Calculated properties

When CuAgAs₂O₄ (P1, no. 1) is calculated with MACE-MPA-0 (machine-learned potential), the heat of formation is -0.90 eV per atom. When In5Ga2N7 (I-4m2) is calculated with r²SCAN+SOC (remark: doubtful: it includes the strain energy of another functional's geometry), the heat of formation is -0.21 eV per atom. When orthorhombic GaAl$_{2}$B$_{2}$N$_{5}$ (Imm2, No. 44) is calculated with DFT-r2SCAN, the heat of formation is -1.09 eV per atom. When tetragonal Sc$_{4}$Mn$_{4}$PbSi$_{3}$ (I4mm, No. 107) is calculated with MACE-MPA-0 (machine-learned potential), the heat of formation is -0.43 eV per atom. When monoclinic Zn$_{2}$SnAs$_{3}$ (Cc, No. 9) is calculated with DFT-r2SCAN, the heat of formation is -0.19 eV per atom. When Ni2CuAl4 (R-3m) is calculated with r²SCAN-L (remark: doubtful: it includes the strain energy of another functional's geometry), the heat of formation is -0.48 eV per atom. When orthorhombic WNiIrCo (Ama2, No. 40) is calculated with AM05 (remark: doubtful: it includes the strain energy of another functional's geometry), the heat of formation is -0.16 eV per atom. When monoclinic Ga$_{3}$Al$_{2}$N$_{2}$Sb$_{3}$ (Cm, No. 8) is calculated with vdW-DF3-opt2 (remark: doubtful: it includes the strain energy of another functional's geometry), the heat of formation is -0.05 eV per atom.